First-principles data

At the r²SCAN + SOC level, holes in Ba3CaPdO6 (R-3c) shows a highest power factor over relaxation time (300 K) of 5.6 ×10¹⁰ W/(m K² s), a highest power factor over relaxation time (600 K) of 8.9 ×10¹⁰ W/(m K² s) and a highest power factor over relaxation time (900 K) of 11 ×10¹⁰ W/(m K² s).
According to HSE06 + SOC, conduction-band electrons in orthorhombic Bi₂Te₃ (bismuth telluride) (Fmm2) has a highest power factor over relaxation time (300 K) of 4.9 ×10¹⁰ W/(m K² s), a highest power factor over relaxation time (600 K) of 8.8 ×10¹⁰ W/(m K² s) and a highest power factor over relaxation time (900 K) of 12 ×10¹⁰ W/(m K² s).